We ran HSE12s on rock salt mercuric selenide and found that its calculated band gap E_g is 0.0 eV. As measured, HgSe (F-43m) has a band gap of 0.0 eV (zero-gap material).
When Sr3Ca3Sn10 in C2 is calculated with r²SCAN, the volume per atom is 30 Å3/atom.
When MnMgTeO₆ in P312, No. 149 (at a pressure of 2 GPa) is calculated with DD-r2SCANH (remark: not the ground state), the maximum local spin moment is 2.901 μB.
We ran HSE on InAgMgSe₂S in P1, No. 1 (P1 ordering, 50% unlike pairs) and found that its volumetric mass density is 4.588 g/cm3, its average nearest-neighbour interatomic distance is 2.512 angstrom, its cell parameter a is 7.278 angstrom, its lattice parameter b is 7.282 angstrom and its unit cell dimension c is 7.313 angstrom.
We ran LDA on CsCl-type AlIr (uniaxial ε_[001] = +1.5%, ε_⊥ = 0) (remark: doubtful) and found that its average v_F is 3.993 10⁵ m/s.
When MoSi in P2₁3, No. 198 is calculated with PBEsol+DMFT, the maximum PM-phase persistent d-shell moment is 0.119 μB, the max. instantaneous d moment is 1.743 μB and the quasi-particle mass in units of the bare band mass is 1.122.
When FeIr2Ga3 in P4/mmm is calculated with HSE, the K_0 is 237 GPa.
We ran PBEsol+D3 on GaCu₆Sb in Pmm2, No. 25 and found that its electronic DOS in a window of about ±0.2 eV centered on the Fermi energy is 0.270 states/eV per atom.
We ran HSE06+BSE on tetragonal perovskite strontium stannate (at a pressure of 6 GPa) and found that its R at 589 nm is 11.18 % and its index of refraction at 589 nm is 2.005.
We ran GGA-PBEsol on Zn₅CdS₆ in R3, No. 146 (+1.5% uniaxial deformation along [112̄0]) and found that its volume per atom is 20 Å3/atom.
When Rh₂YSi₂ in I4/mmm, No. 139 is calculated with r²SCAN, the calculated band gap E_g is 0.0 eV.
We ran r²SCAN on ordered Sn₀.₃₇₅Ge₀.₃₁₂₅Si₀.₃₁₂₅ in P3m1, No. 156 (under biaxial strain of +2% in the (0001) plane) and found that its strain component in the direction normal to (0001) is -0.663 %.
We ran HSE on ZrCuN₂ in P3m1, No. 156 (remark: without LO-TO splitting) and found that its highest-frequency Γ mode without LO–TO splitting is 630 1/cm.
When CuPd₇ in Fmmm, No. 69 is calculated with r²SCAN, the electronic DOS in a window of about ±0.2 eV centered on the Fermi energy is 1.744 states/eV per atom, the Voigt–Reuss–Hill shear modulus is 42.83 GPa, the Hill-averaged Young's modulus is 119.1 GPa, the Poisson's ratio from the Hill-averaged bulk and shear moduli is 0.391, the longitudinal acoustic velocity (polycrystalline average) is 4.553 km/s and the polycrystalline shear wave velocity is 1.927 km/s.
We ran AM05 on ZrPtIn in P-62m and found that its electronic DOS in a window of about ±0.2 eV centered on the Fermi energy is 0.332 states/eV per atom.
When HfFe2Al in Fm-3m is calculated with MN15-L, the net spin moment is 1.1 μB per atom.
When RuMn in Pm3̄m, No. 221 is calculated with r²SCAN, the volume per atom is 14 Å3/atom.
When Ta₂AlYO₈ in P2, No. 3 is calculated with GGA-PBEsol, the average of the 6 shortest interatomic distances from the Y site is 2.215 angstrom.
We ran GGA-PBEsol on V2Ta5 in I4/mmm and found that its electronic DOS in a window of about ±0.2 eV centered on the Fermi energy is 1.397 states/eV per atom.
When Al₃Mn in P4₂/mnm, No. 136 (under biaxial strain of -0.8% in the (001) plane) is calculated with PET-OMat-S (machine-learned potential), the volume per atom is 16 Å3/atom.
We ran r²SCAN on HfRuGe in Pnma and found that its volume per atom is 16 Å3/atom.
When Zr₅Si₂C₃ in R3̄m, No. 166 is calculated with HSE, the formation energy is -0.9 eV atom⁻¹.
We ran GGA-PBEsol on In₄C₃ in R3̄m, No. 166 (uniaxial ε_[112̄0] = +4.5%, ε_⊥ = 0) and found that its electronic DOS in a window of about ±0.2 eV centered on the Fermi energy is 0.063 states/eV per atom, its strain-induced change in total energy is 18.84 meV/atom and its uniaxial stress σ (positive in tension) is 7.762 GPa.
When MoW₂Se₄Te₂ in P3m1, No. 156 (under biaxial strain of +1.5% in the (0001) plane) is calculated with LDA (remark: doubtful), the effective mass of electrons is 0.44 m_e.